1. methylated amorphous SiO2 with 2.8 × 10¹⁴ Si-CH3/cm² and 1.4 × 10¹⁴ OH/cm² (SiOCH model), (cyclopentadienyl)trimethoxohafnium adsorbed, supercell area 1.45 nm², p_gas = 10 Pa: transition-state theory on rev-vdW-DF2//r²SCAN+rVV10 (remark: not checked against measurements; one patch of a glass that a learned potential made; the slab may have a lower form) log10 θeq of the intact molecule at 250 °C, neglecting reactions -10.0
2. a-Si3N4 with 4.3 NH2/nm² and 4.3 NH/nm², Mo(CO)6 adsorbed on a full inhibitor layer of methanesulfonic acid (bound by MeSO3H + NH2* → CH3SO3* + NH3; 3.4 per nm²), less one molecule per cell,, supercell area 1.16 nm², p_gas = 10 Pa: transition-state theory on rev-vdW-DF2//r²SCAN+rVV10 (remark: not checked against measurements; one patch of a glass that a learned potential made; the slab has a lower form; with estimated vibrations) log10 θeq of the intact molecule at 250 °C, neglecting reactions -7.7
3. amorphous HfO2 with 6.7 OH/nm², p-toluidine adsorbed, supercell area 1.19 nm², p_gas = 10 Pa: transition-state theory on ωB97M-V//r²SCAN+rVV10 (remark: not checked against measurements; one patch of a glass that a learned potential made) log10 θeq of the intact molecule at 250 °C, neglecting reactions -0.2
4. amorphous Al2O3 with 7.2 OH per nm², H2 adsorbed on a full inhibitor layer of acetic acid (bound by AcOH + OH* → C2H3O2* + H2O; 5.4 per nm²), 1.11 nm² cell, gas at 10 Pa: transition-state theory on HSE06-D3(BJ)//r²SCAN+rVV10 (remark: r2SCAN+rVV10 missed its lab check on layers' densities and losses; one patch of a glass that a learned potential made; the reference surface relaxed to a lower form; the slab has a lower form) log10 θeq of the intact molecule at 250 °C, neglecting reactions -7.8
5. Ru (0001), bare, (diethylamino)trimethylsilane adsorbed, supercell area 1.01 nm², p_gas = 10 Pa: transition-state theory on rev-vdW-DF2//r²SCAN+rVV10 (remark: this method missed its lab check on desorption) log10 θeq of the intact molecule at 250 °C, neglecting reactions -5.4
6. W (110), bare, bis(diethylamino)silane adsorbed on a full inhibitor layer of butanethiol (bound by BuSH → C4H9* + S* + ½ H2; 2.7 per nm²), supercell area 1.48 nm², p_gas = 10 Pa: transition-state theory on rev-vdW-DF2//r²SCAN+rVV10 (remark: not checked against measurements; with estimated vibrations) log10 θeq of the intact molecule at 250 °C, neglecting reactions -7.7